Computed values

Co2Fe0.5Hf0.5Al (Fm-3m, cubic), randomly mixed alloy
functional: r2SCAN meta-GGA
mean sizes of spin moments in atomic spheres (Co): 1.05 μB
mean sizes of spin moments in atomic spheres (Fe): 2.98 μB
mean sizes of spin moments in atomic spheres (Hf): 0.18 μB
mean sizes of spin moments in atomic spheres (Al): 0.06 μB

HfxMo1−xS2 (x = 0.857) (P-3m1, trigonal), randomly mixed alloy
functional: r²SCAN+rVV10
mean sizes of spin moments in atomic spheres (Mo): 0.82 μB

ZnxCu1−xO (x = 0.625) (P6_3mc, hexagonal), randomly mixed alloy
functional: r2SCAN meta-GGA
mean sizes of spin moments in atomic spheres (Cu): 0.64 μB
mean sizes of spin moments in atomic spheres (O): 0.13 μB

NixMg1−xTiO3 (x = 0.25) (R-3, rhombohedral), randomly mixed alloy
functional: r²SCAN+U
mean sizes of spin moments in atomic spheres (Ni): 1.69 μB

(CoxRh1−x)2Si (x = 0.75) (Pnma, orthorhombic), randomly mixed alloy
functional: r2SCAN meta-GGA
mean sizes of spin moments in atomic spheres (Co): 1.04 μB
mean sizes of spin moments in atomic spheres (Rh): 0.13 μB

Ta2V0.25Cr0.75O6 (P4_2/mnm, tetragonal), randomly mixed alloy
functional: r²SCAN+U
mean sizes of spin moments in atomic spheres (Cr): 3.07 μB
mean sizes of spin moments in atomic spheres (V): 2.14 μB

GdTixSc1−xO3 (x = 0.75) (Pnma, orthorhombic), randomly mixed alloy
functional: r²SCAN+U
mean sizes of spin moments in atomic spheres (Gd): 6.83 μB
mean sizes of spin moments in atomic spheres (Ti): 0.66 μB

Ru0.25Ge0.75O2 (P42/mnm), random alloy
functional: r2SCAN meta-GGA
mean sizes of spin moments in atomic spheres (Ru): 1.03 μB

(GdxY1−x)2WO6 (x = 0.625) (P2_12_12_1, orthorhombic), randomly mixed alloy
functional: r2SCAN meta-GGA
mean sizes of spin moments in atomic spheres (Gd): 6.86 μB

Ni0.5Zn0.5CO3 (R-3c), random alloy
functional: r²SCAN+U
mean sizes of spin moments in atomic spheres (Ni): 1.73 μB

(GdxLa1−x)2CuO4 (x = 0.875) (I4/mmm, tetragonal), randomly mixed alloy
functional: r2SCAN meta-GGA
mean sizes of spin moments in atomic spheres (Gd): 6.84 μB
mean sizes of spin moments in atomic spheres (Cu): 0.49 μB

VxSn1−xO2 (x = 0.5) (Pmma, orthorhombic), randomly mixed alloy
functional: r²SCAN+U
mean sizes of spin moments in atomic spheres (V): 0.83 μB